{"compound": "orthorhombic YPtGe2", "space_group": "No. 71", "system": "structure optimized with r2SCAN, axes chosen so that c > b > a", "method": "LAK", "ballistic conductance per unit area across the (001) plane [×10¹⁵ S/m²]": 0.249, "ballistic conductance per unit area across the (100) plane [×10¹⁵ S/m²]": 0.332, "ballistic conductance per unit area across the (010) plane [×10¹⁵ S/m²]": 0.188, "ballistic conductance per unit area across the (110) plane [×10¹⁵ S/m²]": 0.314, "ballistic conductance per unit area across the (101) plane [×10¹⁵ S/m²]": 0.333, "ballistic conductance per unit area across the (011) plane [×10¹⁵ S/m²]": 0.219}
{"compound": "YCoGe2", "space_group": "Cmcm", "method": "r2SCAN + spin-orbit coupling", "remark": "not checked against measurements", "ballistic conductance per unit area across the (111) plane [×10¹⁵ S/m²]": 0.644, "ballistic conductance per area, mean over all planes [×10¹⁵ S/m²]": 0.549}